Simulation summary

Nb₅RhTa₆ (space group #71) | r²SCAN | Ta 5d electron count per atom (filled states) 3.9 | tantalum 5d band centre (filled states only, Fermi level at zero) -1.86 eV | Nb 4d electron count per atom (filled states) 4.4 | niobium 4d band centre (filled states only, Fermi level at zero) -1.78 eV | Rh 4d electron count per atom (filled states) 8.1 | rhodium 4d band centre (filled states only, Fermi level at zero) -3.24 eV
CoGa₂Ir₂Mn₂V (space group #115) | r²SCAN | net magnetic moment μ 0.62 Bohr magnetons per atom
LiNpSbS4 (space group Imma) | r²SCAN+rVV10 shifted to the HSE06 gap | refractive index in the long-wavelength limit 2.69 | electronic part of the relative permittivity (εel) 7.26 | n(589 nm) 2.92 | long-wavelength birefringence 0.044 | birefringence (λ = 589 nm) 0.042 | direct-transition absorption onset at α = 1 × 10⁴ cm⁻¹ 1.72 eV
Cl₅K₂La (space group #62) | r²SCAN+rVV10 shifted to the HSE06 gap | refractive index along the a axis at 589 nm 1.72 | index of refraction along b at a wavelength of 589 nm 1.72 | nc(589 nm) 1.73